Formula; Case; Theory; Remark; Core-level Zn 2p3/2 binding-energy shift (relative to the substrate's own line) [eV]
fluorinated ZnO(10-10) surface of wurtzite, 11.9 F per nm²; "surface Zn atom (bonded to 3 F and O, and to O of the adsorbate; 1.3 Å below the adsorbate-free surface's top heavy atom) beside intact adsorbed acetic acid, adsorbed at an areal density of 0.75/nm²"; HSE06 ΔSCF on r²SCAN+rVV10 geometries; "its lab check passed, but had no case like this; the surface is metastable, as it has a lower form"; 0.49